crystal & system & functional & remark & mean optical dielectric constant \\
\hline
HfO$_{2}$ with the monoclinic P21/c structure and dual cation substitution by Sc (12.5%) and Mo (6.25%) & stress-free, one quasi-random Hf26Sc4Mo2O64 cell & r2SCAN+rVV10 & not checked against measurements & 4.87 \\
polar orthorhombic Hf$_{0.5}$Zr$_{0.5}$O$_{2}$ (space group Pca2_1) with 12.5% of the cations replaced by Ta and 6.25% of the anions replaced by N & stress-free, one quasi-random Hf14Zr14Ta4O60N4 cell & DFT (r2SCAN) & not checked against measurements & 5.21 \\
ZrO$_{2}$ with the monoclinic P21/c structure and dual cation substitution by Sc (12.5%) and W (6.25%) & stress-free, one quasi-random Zr26Sc4W2O64 cell & hybrid DFT (HSE06) & not checked against measurements & 4.57 \\
polar orthorhombic (Pca21) HfO$_{2}$ with Y on 6.25% of the cation sites and P on 6.25% of the cation sites & stress-free, one quasi-random Hf28Y2P2O64 cell & DFT-LDA & not checked against measurements & 4.94 \\
12.5 cat.% La-doped tetragonal (P42/nmc) HfO$_{2}$ with charge-compensating vacancies on 3.12% of the oxygen sites and the dopants filling consecutive cation planes perpendicular to the c axis of the polar phase & stress-free, Hf28La4O62 cell & DFT (PBEsol) & not checked against measurements; the tetragonal cell is distorted, and is tetragonal only on average; the cell is held, and may deform if free & 5.10 \\
tetragonal (P42/nmc) Hf0.5Zr0.5O2 with Y on 3.12% of the cation sites and P on 3.12% of the cation sites & stress-free, one quasi-random Hf15Zr15YPO64 cell & DFT (PBEsol) & not checked against measurements & 5.27 \\
HfO$_{2}$ with the monoclinic P21/c structure and dual cation substitution by Mg (6.25%) and W (6.25%) & stress-free, one quasi-random Hf28Mg2W2O64 cell & DFT (PBEsol) & not checked against measurements & 5.07 \\